DFT results

ilmenite-type CuVO₃ (R3̄, no. 148) / r2SCAN+U / formation enthalpy -1.8 eV/atom
Li₂CuCoO₄ (Imma, no. 74) / DFT (r2SCAN) / formation enthalpy -1.5 eV/atom
Y₃InO₆ (Ia3̄, no. 206) / r2SCAN0 / formation enthalpy -3.4 eV/atom
Nb5In (Cmmm) / DFT (r2SCAN) / formation enthalpy 0.0 eV/atom
Ir₅Pt₄ (I4/mmm, no. 139) / DFT (r2SCAN) / formation enthalpy 0.1 eV/atom
SrCa₃Mg₄Si₈O₂₄ (P2, no. 3) / r2SCAN+rVV10 / formation enthalpy -3.2 eV/atom
NaIr₂Ga₂ (P4/nmm, no. 129) / DFT (r2SCAN) / formation enthalpy -0.3 eV/atom
Sc2SiO5 (P-1) / DFT (r2SCAN) / formation enthalpy -3.5 eV/atom
Ca3Pd (Pnma) / DFT (r2SCAN) / formation enthalpy -0.4 eV/atom
LuHgIn (P6₃mc, no. 186) / DFT (r2SCAN) / formation enthalpy -0.5 eV/atom
Sm2ReO5 (P4/n) / DFT (r2SCAN) / formation enthalpy -3.1 eV/atom
Zn₂HfO₄ (C2/m, no. 12) / B3LYP / formation enthalpy -2.5 eV/atom
Ho₃Cu₄Sn₄ (C2/m, no. 12) / DFT (r2SCAN) / formation enthalpy -0.6 eV/atom
CdAlSbTe (Pca2₁, no. 29) / hybrid DFT (HSE06) / formation enthalpy -0.4 eV/atom
Ge₃Se₄ (C2/m, no. 12) / DFT (r2SCAN) / formation enthalpy -0.1 eV/atom
Sr₄Nb₃O₁₀ (I4/mmm, no. 139) / r2SCAN+rVV10 / formation enthalpy -3.1 eV/atom